First-principles data

## TiVC2 [P4/mmm], (110) surface, film 8.4 angstroms in thickness
PET-OMAD-S (machine-learned potential) results
surface energy: 1.61 J/m²

## Re2MoO9 [Cmmm], V(Re)[0], pure-element reservoirs, 24-atom supercell
DFT (PBE) results
remark: doubtful: it includes the strain energy of another functional's geometry
formation energy: 12.00 eV